DFT-PBE run on Cd3ZnS4 [Cm] finished: theoretical density = 4.523 g/cm^3, average nearest-neighbor distance ⟨d_NN⟩ = 2.469 Å, cell parameter a = 15.17 Å, b = 4.087 Å, cell length c = 14.22 Å, β (conventional cell) = 117.9 degrees
rev-vdW-DF2 run on CuNiSeTe [Pmm2] finished: theoretical density = 6.961 g/cm^3, average nearest-neighbor distance ⟨d_NN⟩ = 2.440 Å, cell parameter a = 3.703 Å, b = 3.754 Å, cell length c = 5.644 Å, mean distance between the nickel site and the 8 closest atoms = 2.561 Å
DFT-PBE run on Zr₃Ga₂ [P4/mbm] finished: theoretical density = 6.830 g/cm^3, average nearest-neighbor distance ⟨d_NN⟩ = 2.725 Å, cell parameter a = 7.353 Å, cell length c = 3.715 Å, avg. 1NN shell distance (Zr site) = 2.881 Å; vs experimental value: a = 7.349, c = 3.692 Å (U3Si2 type)
DFT-PBEsol run on TlGaNP [R3m], at 3 GPa finished: theoretical density = 7.838 g/cm^3, average nearest-neighbor distance ⟨d_NN⟩ = 2.150 Å, mean distance between the gallium site and the 4 closest atoms = 2.015 Å
DFT-PBE run on Na₃SrYSe₄ [P-43m] finished: theoretical density = 3.151 g/cm^3, average nearest-neighbor distance ⟨d_NN⟩ = 2.853 Å, cell parameter a = 6.663 Å, mean distance between the strontium site and the 4 closest atoms = 2.984 Å
DFT-PBEsol run on ordered InSb₀.₇₅As₀.₂₅ [P3m1] finished: theoretical density = 5.658 g/cm^3, average nearest-neighbor distance ⟨d_NN⟩ = 2.750 Å, cell parameter a = 4.525 Å, cell length c = 14.89 Å, mean distance between the antimony site and the 4 closest atoms = 2.804 Å
DFT-r2SCAN run on CdSiN₂ [P-6m2] finished: theoretical density = 5.496 g/cm^3, average nearest-neighbor distance ⟨d_NN⟩ = 2.118 Å, cell parameter a = 3.668 Å, cell length c = 4.370 Å, mean distance between the cadmium site and the 5 closest atoms = 2.145 Å
DFT-PBEsol run on Y₂CrCoO₆ [P-6m2] finished: theoretical density = 5.332 g/cm^3, average nearest-neighbor distance ⟨d_NN⟩ = 1.966 Å, cell parameter a = 3.464 Å, cell length c = 11.53 Å, mean distance between the chromium site and the 5 closest atoms = 1.959 Å
DFT-r2SCAN run on zinc-blende copper(I) chloride [F-43m] finished: theoretical density = 4.276 g/cm^3, average nearest-neighbor distance ⟨d_NN⟩ = 2.320 Å, cell parameter a = 5.357 Å, mean distance between the chlorine site and the 4 closest atoms = 2.320 Å; vs experimental value: density = 4.14 g/cm³ (nantokite, measured specific gravity), a = 5.416 Å (sphalerite, 298 K)
DFT-PBE run on Ge₅Sn [Imm2] finished: theoretical density = 5.161 g/cm^3, average nearest-neighbor distance ⟨d_NN⟩ = 2.524 Å, cell parameter a = 4.177 Å, b = 12.54 Å, cell length c = 5.921 Å, mean distance between the tin site and the 4 closest atoms = 2.662 Å
DFT-PBEsol run on V₃NiSi₄ [R3] finished: theoretical density = 5.382 g/cm^3, average nearest-neighbor distance ⟨d_NN⟩ = 2.376 Å, cell parameter a = 6.566 Å, cell length c = 8.029 Å, mean distance between the vanadium site and the 13 closest atoms = 2.655 Å
DFT-PBEsol run on L21 Ni₂MnIn finished: theoretical density = 9.010 g/cm^3, average nearest-neighbor distance ⟨d_NN⟩ = 2.581 Å, cell parameter a = 5.960 Å, mean distance between the indium site and the 8 closest atoms = 2.581 Å; vs experimental value: a = 6.071 Å (L2_1, X-ray diffraction)
DFT-PBE run on ordered In₀.₅Al₀.₅Sb₀.₇₅As₀.₂₅ [R3m] finished: theoretical density = 4.770 g/cm^3, average nearest-neighbor distance ⟨d_NN⟩ = 2.674 Å, cell parameter a = 4.469 Å, cell length c = 43.70 Å, mean distance between the indium site and the 4 closest atoms = 2.784 Å
DFT-PBE run on HfMn₆Sn₆ [P6/mmm], magnetic moments reversed on every other (10-11) plane finished: theoretical density = 8.742 g/cm^3, average nearest-neighbor distance ⟨d_NN⟩ = 2.762 Å
rev-vdW-DF2 run on PtMoS4 [P-3m1] finished: theoretical density = 6.340 g/cm^3, average nearest-neighbor distance ⟨d_NN⟩ = 2.414 Å, cell parameter a = 3.414 Å, cell length c = 10.88 Å, mean distance between the sulfur site and the 3 closest atoms = 2.414 Å
rev-vdW-DF2 run on InBN₂ [P-6m2] finished: theoretical density = 4.399 g/cm^3, average nearest-neighbor distance ⟨d_NN⟩ = 1.875 Å, cell parameter a = 3.248 Å, cell length c = 6.348 Å, mean distance between the indium site and the 3 closest atoms = 1.875 Å
r2SCAN+D3(BJ) run on NbSSe [R3m] finished: theoretical density = 5.428 g/cm^3, average nearest-neighbor distance ⟨d_NN⟩ = 2.513 Å, mean distance between the niobium site and the 6 closest atoms = 2.535 Å
DFT-PBEsol run on lithium arsenate [I4/mmm] finished: theoretical density = 3.981 g/cm^3, average nearest-neighbor distance ⟨d_NN⟩ = 1.906 Å, cell parameter a = 3.975 Å, cell length c = 8.433 Å, mean distance between the arsenic site and the 6 closest atoms = 1.908 Å; vs experimental value: Li3AsO4 (orthorhombic, Pnma): density = 3.07 g/cm³
rev-vdW-DF2 run on MoTeSe [P3m1] finished: theoretical density = 7.342 g/cm^3, average nearest-neighbor distance ⟨d_NN⟩ = 2.619 Å, cell parameter a = 3.391 Å, cell length c = 6.872 Å, mean distance between the molybdenum site and the 6 closest atoms = 2.655 Å
rev-vdW-DF2 run on ScGe₂SbSe₅ [P3m1] finished: theoretical density = 5.432 g/cm^3, average nearest-neighbor distance ⟨d_NN⟩ = 2.736 Å, cell parameter a = 3.954 Å, cell length c = 15.96 Å, avg. 1NN shell distance (Se site) = 2.820 Å
DFT-PBEsol run on cubic perovskite potassium bismuthate, at 2 gigapascals finished: theoretical density = 6.711 g/cm^3, average nearest-neighbor distance ⟨d_NN⟩ = 2.265 Å, mean distance between the bismuth site and the 6 closest atoms = 2.092 Å
DFT-PBE run on ordered Co₂Ge₀.₅Si₀.₅ [P-6m2] finished: theoretical density = 8.373 g/cm^3, average nearest-neighbor distance ⟨d_NN⟩ = 2.327 Å, cell parameter a = 3.944 Å, cell length c = 4.953 Å, avg. 1NN shell distance (Co site) = 2.523 Å
DFT-PBEsol run on CoCu [R-3m] finished: theoretical density = 9.352 g/cm^3, average nearest-neighbor distance ⟨d_NN⟩ = 2.461 Å, cell parameter a = 2.461 Å, cell length c = 12.44 Å, shortest Cu–X distance (X any atom) = 2.461 Å
DFT-r2SCAN run on δ-vanadium nitride finished: theoretical density = 6.234 g/cm^3, average nearest-neighbor distance ⟨d_NN⟩ = 2.053 Å, cell parameter a = 4.106 Å, mean distance between the vanadium site and the 6 closest atoms = 2.053 Å; vs experimental value: density = 6.13 g/cm³ (rock-salt (B1), theoretical density from lattice constant), a = 4.14 Å (cF8)